With DFT (PBEsol), we obtain for SnCuCoTi (F-43m) a formation energy per atom of -0.31 eV atom⁻¹.

Calculations on Ga2Li2S3Se (C2) with DFT (r2SCAN) yield a formation energy per atom of -1.17 eV atom⁻¹.

With DFT (r2SCAN), we obtain for Ni3Co (I4/mmm) a formation energy per atom of 0.00 eV atom⁻¹.

With WC, we obtain for Ti3WN2 (Imm2) (remark: doubtful: it includes the strain energy of another functional's geometry) a formation energy per atom of -1.16 eV atom⁻¹.

Calculations on Ga2RaH6 (R3m) with rVV10 yield a formation energy per atom of -0.08 eV atom⁻¹.

With DFT (r2SCAN), we obtain for PbNiIrCd (F-43m) a formation energy per atom of 0.29 eV atom⁻¹.

Calculations on Al3PtZr3Ge2 (P-62m) with DFT (PBEsol) yield a formation energy per atom of -0.80 eV atom⁻¹.

Calculations on ZnHgCd2Te4 (P-4m2) with PET-MAD-S 1.6 (machine-learned potential) yield a formation energy per atom of -0.48 eV atom⁻¹.

With DFT (r2SCAN), we obtain for ZnAt2 (I-42d) a formation energy per atom of -0.79 eV atom⁻¹.

Calculations on Ba2SiO4 (dibarium silicate) (I4/mmm) with DFT (PBEsol) yield a formation energy per atom of -2.80 eV atom⁻¹. When Ba2SiO4 (Pnma) is measured, the formation enthalpy is -549.03 kcal/mol (298 K).

With DFT (LDA), we obtain for In4NP2As (Pmm2) a formation energy per atom of -0.13 eV atom⁻¹.

Calculations on AlInAg2Te4 (I-4) with r2SCAN+SOC (remark: doubtful: it includes the strain energy of another functional's geometry) yield a formation energy per atom of -0.40 eV atom⁻¹.